Simulation summary

Compound; System; Functional; Remark; Initial-state In 1s core-level binding energy shift relative to the In average in the defect-free film [eV]; Initial-state In 1s core-level binding energy shift relative to the same atom in the defect-free structure [eV]
amorphous In-Ga oxide (In:Ga = 3:1); "In atom (bonded to 6 O; 3.82 Å from the defect) at an O vacancy (charge +2; the missing O was bonded to 1 In and 2 Ga; nearest metals Ga at 2.0 Å, Ga at 2.1 Å, In at 2.2 Å, Ga at 3.2 Å and In at 3.2 Å)"; r2SCAN; "not checked against measurements; a learned potential made the glass; without the cell's charged background, about 0.2 eV higher per unit of positive charge; with the core hole its sign may differ"; -0.03; 0.00